| compound | space group | system | functional | remark | result | measured |
|---|---|---|---|---|---|---|
| Th2PtCu3Sn4 | P-4m2 | - | PBE | - | mass per unit volume 10.16 g/cm³; ΔE vs. competing phases 52 meV/atom; cohesive energy per atom 4.58 eV/atom; DOS at E_F 0.41 per eV per atom | - |
| Ca2Pb | Pnma | - | rev-vdW-DF2 | - | enthalpy of formation -0.61 eV/atom | formation enthalpy -51.5 kcal/mol (298 K) |
| BaHfCo4P4 | P4/mmm | - | r2SCAN | the magnetic order is undecided | net magnetic moment μ 0.00 μB/atom | - |
| RbIr2Sb2 (001) surface | I4/mmm | - | r2SCAN | - | surface formation energy 0.29 J/m^2 | - |
| KMg2Pt | Cmcm | (010) surface | r2SCAN+rVV10 | - | surface formation energy 0.36 J/m^2 | - |
| La5P4Se (105) surface | Immm | - | r2SCAN+rVV10 | - | surface formation energy 0.82 J/m^2 | - |
| LaNiSi | I41md | - | r2SCAN | - | enthalpy of formation -0.73 eV/atom | - |
| InBr2F | C2/m | - | r2SCAN+rVV10 | - | maximum eigenvalue of the hole effective-mass tensor 8.54 m₀; energy separation between the highest and second-highest valence bands at the VBM k-point 0.51 eV; closest approach in energy of the next band to the lowest conduction band in the vicinity of the CBM 0.95 eV; smallest energy separation to the next band among states near the valence band maximum 0.06 eV | - |